CeO2(111) with a Ni(111) overlayer / r²SCAN+rVV10 (remark: this method failed a lab check: a work of adhesion's change between two substrates) / work of separation: 1.86 J/m² / work of adhesion (at most twice the metal's surface energy): 1.86 J/m² / contact angle: 104 degrees